Simulation summary

Mg4In2N (space group I41/amd), neutral nitrogen vacancy (V(N)), 28-atom cell, from the pure elements by GGA-PBEsol → E_f 2.12 eV
ordered Ga0.75Al0.25BN2 (space group Cm), neutral nitrogen vacancy (V(N)) (site 5 of 6), 32-atom cell, from the pure elements by r2SCAN+rVV10 → E_f 2.66 eV
SiAs2, neutral arsenic vacancy (V(As)) (site 3 of 4) in a sheet, 48-atom cell, As-rich by GGA-PBEsol → E_f 1.77 eV
Ti2NbCo3 (space group Imma), neutral titanium-on-niobium antisite defect (Ti(Nb)), 24-atom cell, from the pure elements by r2SCAN+rVV10 → E_f -0.33 eV
BaLaNO (space group R3m), neutral barium-on-lanthanum antisite defect (Ba(La)), 28-atom cell, from the pure elements by SevenNet-0 (machine-learned potential) → E_f 2.25 eV
ordered Rb0.5K1.5AgSb (space group Pm), neutral antimony-on-silver antisite defect (Sb(Ag)), 32-atom cell, from the pure elements by r2SCAN+D3(BJ) (remark: doubtful) → E_f 0.50 eV
Co2ZnSn4 (space group R-3m), neutral zinc-on-cobalt antisite defect (Zn(Co)), 28-atom cell, from the pure elements by LDA (remark: doubtful: it includes the strain energy of another functional's geometry) → E_f 0.49 eV
Mo6IrPt (space group Pm-3), neutral molybdenum vacancy (V(Mo)), 32-atom cell, from the pure elements by r²SCAN → E_f 2.13 eV
Y2Pt9Ag (space group P4/mmm), neutral platinum vacancy (V(Pt)) (site 4 of 4), 24-atom cell, from the pure elements by BEEF-vdW (remark: doubtful: it includes the strain energy of another functional's geometry) → E_f 0.90 eV
La8AsSe4S3 (space group R-3m), neutral lanthanum vacancy (V(La)) (next to 3 S and 3 Se), 32-atom cell, from the pure elements by GGA-PBEsol (remark: doubtful) → E_f 2.74 eV
Sc2Co3Pt (space group P63/mmc), neutral scandium-on-cobalt antisite defect (Sc(Co)), 36-atom cell, from the pure elements by GGA-PBEsol → E_f 0.63 eV
Ca2PdAl3 (space group R-3m), neutral calcium vacancy (V(Ca)), 24-atom cell, from the pure elements by r²SCAN → E_f 2.03 eV